Calculated properties

formula	symmetry	case	method	near-Fermi-level density of states (DOS, window half-width ≈ 0.2 eV) [states/eV per atom]	strain energy Es [meV per atom]	average of the two in-plane principal stresses (tension taken as positive) [GPa]
NbRh5 intermetallic	Cmmm, #65	ε_biax = -2.4% in the (001) plane	HISS	0.418	26.75	-13.46